Computed values

transition-state theory on ωB97M-V//r2SCAN+rVV10 predicts that the reaction Cl* + H* → HCl(g) (recombinative desorption; both atoms leave one Si atom) with both atoms from the first of two neighbouring top atoms that aren't dimerised (SiH-Cl and SiH-H) on otherwise H-covered Si(001)-(2×1) with an in-plane strain of −3.0% (surface cell area 2.22 nm²) (remark: r2SCAN+rVV10 missed its lab check on barriers) has a log₁₀ of the first-order rate constant for barrier crossing at 400 °C, in s⁻¹ of -7.2, a log₁₀ of the first-order rate constant for barrier crossing at 600 °C, in s⁻¹ of -2.3, a log₁₀ of the first-order rate constant for barrier crossing at 800 °C, in s⁻¹ of 0.7 and a log₁₀ of the first-order rate constant for barrier crossing at 1000 °C, in s⁻¹ of 2.8.